First-principles data

- NaIBr$_2$ [P6$_3$/mmc, #194]: DFT-PBEsol harmonic average of the effective mass of holes over crystal directions 1.473 m0, c$_{11}$ 11.83 GPa, c$_{12}$ 7.11 GPa, c$_{13}$ 12.69 GPa, c$_{33}$ 52.16 GPa